Simulation summary

| Crystal | Space group | System | Method | Seebeck coefficient at 900 K and a hole concentration of 10¹⁹ cm⁻³ in the constant relaxation time approximation [μV/K] | Hole conductivity effective mass at 900 K and a carrier concentration of 10¹⁹ cm⁻³ [mₑ] | N_v*K* (p-type, 10¹⁹ cm⁻³, 900 K) | Peak thermoelectric power factor (PF) for holes at 900 K with a constant relaxation time of 10 fs [μW/(cm K²)] | p-type PF_max (best axis, 900 K, τ = 10 fs) [μW/(cm K²)] | Ratio of the maximum p-type power factor along the best axis to the worst-axis power factor at the same carrier concentration and 900 K |
|---|---|---|---|---|---|---|---|---|---|
| CuAlTe2 | I-42d | temperature: 900, bands: hse06, doping: 19 | Boltzmann transport at a constant relaxation time (r2SCAN's bands fitted to HSE06's, with spin-orbit coupling) | 429 | 0.60 | 1.9 | 37.8 | 40.9 | 1.1 |
| Li2SrSiO4 | P3_121 | temperature: 900, bands: hse06, doping: 19 | Boltzmann transport at a constant relaxation time (r2SCAN's bands fitted to HSE06's, with spin-orbit coupling) | 678 | 18.72 | 0.2 | 11.5 | 11.7 | 1.0 |
| Sc3InS6 | C2/c | temperature: 900, bands: hse06, doping: 19 | Boltzmann transport at a constant relaxation time (r2SCAN's bands fitted to HSE06's, with spin-orbit coupling) | 532 | 1.39 | 1.8 | 42.7 | 69.5 | 3.7 |
| Cd2Sn2AsP3 | C2 | temperature: 900, bands: hse06, doping: 19 | Boltzmann transport at a constant relaxation time (r2SCAN's bands fitted to HSE06's, with spin-orbit coupling) | 460 | 0.56 | 3.1 | 62.9 | 66.6 | 1.1 |